{"formula": "initially adsorbate-free W(110) slab with H added at an areal density of 1.2 nm⁻²", "case": "recoil ejection of W from the surface, kick along the outward normal to the W atom, which has 10 W-W and 1 W-H bonds to the surface and lies 1.10 Å below the highest atom, 0.85 nm² cell at 0 K, one trajectory after a recoil of 11.1 eV", "xc": "r²SCAN molecular dynamics", "force pulling the W back (at 16.19 fs) [eV/Å]": 3.54, "force pulling the W back (at 31.59 fs) [eV/Å]": 3.05, "force pulling the W back (at 49.19 fs) [eV/Å]": 3.81, "force pulling the W back (at 71.19 fs) [eV/Å]": 3.47, "force pulling the W back (at 95.39 fs) [eV/Å]": 2.66, "force pulling the W back (at 125.19 fs) [eV/Å]": 1.95}